Computed values

- rhombohedral TaBi<sub>2</sub>NaO<sub>6</sub> in R3, R3 order with 50% unlike pairs: HSE06 hybrid DFT D<sub>calc</sub> 8.316 g cm⁻³, mean distance to the closest neighbouring atom 2.092 Å, lattice parameter a 5.807 Å, c-axis lattice parameter 29.45 Å